Simulation summary

| compound | symmetry | method | remark | highest-frequency Γ mode without LO–TO splitting [1/cm] |
|---|---|---|---|---|
| GeSb2Se2Te2 | R-3m | PBEsol | without LO-TO splitting | 179 |